First-principles data

At the dielectric-dependent PBE0 level, an a-Y0.9Si0.1O1.55/GaN stack (remark: a learned potential made the glass) shows a calculated E_g,ins of 6.02 eV. At the dielectric-dependent PBE0 level, an a-Al0.8Si0.2O0.64N0.64/GaN stack (remark: a learned potential made the glass) shows a calculated E_g,ins of 5.11 eV. According to dielectric-dependent PBE0, an a-Sc0.6Ga0.4O1.5/4H-SiC stack (remark: a learned potential made the glass) has a calculated E_g,ins of 5.43 eV. According to dielectric-dependent PBE0, amorphous Al0.7Er0.3O1.5 on 4H-SiC (remark: a learned potential made the glass; 4f levels left out) has a calculated E_g,ins of 6.62 eV.